With DFT (LDA), we obtain for Sn2GeSiTe8 (P-42m, no. 111) an average DOS within approximately ±0.4 eV of the Fermi level of 0.592 states/eV per atom.
Calculations on CaZrNi10 (P6/mmm) with DFT (PBEsol) yield an average DOS within approximately ±0.4 eV of the Fermi level of 1.177 states/eV per atom, a spin polarisation of the electronic states near the Fermi level of -31.13 % and a largest single-site spin moment (m_max) of 0.351 μB.
Calculations on IrMnSi (Pnma, no. 62) with DFT (PBE) yield an average DOS within approximately ±0.4 eV of the Fermi level of 0.544 states/eV per atom, a spin polarisation of the electronic states near the Fermi level of -16.86 % and a largest single-site spin moment (m_max) of 3.142 μB. Experimentally, it has an ordered moment of 3.8 μB (for Mn, non-collinear cycloidal magnetic structure, neutron scattering).
Calculations on Hf2CN (C2/m, no. 12) (C2/m ordering) with PW91 yield an average DOS within approximately ±0.4 eV of the Fermi level of 0.209 states/eV per atom.
With DFT (PBE), we obtain for ordered Ta0.875Nb0.125C (C2/m, no. 12) (+2% (001) biaxial strain, out-of-plane dimension fixed) an average DOS within approximately ±0.4 eV of the Fermi level of 0.340 states/eV per atom, an energy relative to the unstrained structure of 20.60 meV/atom and an average in-plane stress (σ_xx + σ_yy)/2 (tensile > 0) of 14.05 GPa.
Calculations on GeSi9C2 (Cm) (-1.5% biaxial strain in the (010) plane) with AM05 yield an average DOS within approximately ±0.4 eV of the Fermi level of 0.114 states/eV per atom.
With DFT (PBE), we obtain for B2 MnAu (Pm-3m) an average DOS within approximately ±0.4 eV of the Fermi level of 0.585 states/eV per atom and a largest single-site spin moment (m_max) of 3.794 μB. In the lab, MnAu (CsCl type, tetragonally distorted at room temperature, P4/mmm) shows an ordered moment of 4.6 μB (for Mn, extrapolated to 0 K).
Calculations on ordered Ta0.5Nb0.5N (P3m1, no. 156) (pressure: 5 GPa) with DFT (LDA) yield an average DOS within approximately ±0.4 eV of the Fermi level of 0.308 states/eV per atom.
With DFT (LDA), we obtain for NiCuSe2 (P3m1, no. 156) (+2% (0001) biaxial strain, out-of-plane dimension fixed) an average DOS within approximately ±0.4 eV of the Fermi level of 0.614 states/eV per atom.
With rev-vdW-DF2, we obtain for Nb2Si4C5 (R-3m, no. 166) an average DOS within approximately ±0.4 eV of the Fermi level of 0.214 states/eV per atom.
With DFT (PBE), we obtain for WZrB4 (P-6m2, no. 187) (+1.8% shear, axes [1-100] and [0001]) an average DOS within approximately ±0.4 eV of the Fermi level of 0.192 states/eV per atom, an energy relative to the unstrained structure of 1.988 meV/atom and a shear stress of 3.465 GPa.
Calculations on ordered Pd2Ge0.5Si0.5 (Pmmn, no. 59) with revTPSS yield an average DOS within approximately ±0.4 eV of the Fermi level of 0.450 states/eV per atom.